Q: What does DFT (PBE) give for a (001) slab of rock-salt indium mononitride (slab thickness = 4.7 Å)?
A: The surface energy per unit area is 0.7 J/m^2.

Q: What does DFT-LDA give for a (100) slab of tetragonal HfO<sub>2</sub> (hafnium(IV) oxide) (P4<sub>2</sub>/nmc) (slab thickness = 7.2 Å) (remark: doubtful: it includes the strain energy of another functional's geometry)?
A: The surface energy per unit area is 1.4 J/m^2.

Q: What does DFT-LDA give for a (11-20) slab of wurtzite indium monoantimonide (slab thickness = 4.7 Å) (remark: doubtful: it includes the strain energy of another functional's geometry)?
A: The surface energy per unit area is 0.4 J/m^2.

Task: estimate the DFT-LDA result for a (010) slab of orthorhombic W<sub>3</sub>Ge<sub>2</sub>Si<sub>4</sub> (Fmm2) (slab thickness = 6.9 Å) (remark: doubtful: it includes the strain energy of another functional's geometry).
Answer: surface energy per unit area 2.2 J/m^2

Task: estimate the MS2 result for a (100) slab of tetragonal Hf<sub>3</sub>Ge<sub>2</sub> (P4/mbm) (slab thickness = 3.6 Å) (remark: doubtful: it includes the strain energy of another functional's geometry).
Answer: surface energy per unit area 2.5 J/m^2

Q: What does DFT (PBE) give for a (11-20) slab of rhombohedral Ga<sub>4</sub>C<sub>3</sub> (R-3m) (slab thickness = 8.4 Å) (remark: doubtful: it includes the strain energy of another functional's geometry)?
A: The surface energy per unit area is 1.3 J/m^2.

Task: estimate the DFT (PBE) result for a (0001) slab of hexagonal Au<sub>3</sub>Sc (P6<sub>3</sub>/mmc) (slab thickness = 9.6 Å).
Answer: surface energy per unit area 1.0 J/m^2

Task: estimate the rev-vdW-DF2 result for a (100) slab of orthorhombic SnTiO<sub>4</sub> (Cmmm) (slab thickness = 10.0 Å) (remark: doubtful: it includes the strain energy of another functional's geometry).
Answer: surface energy per unit area 1.3 J/m^2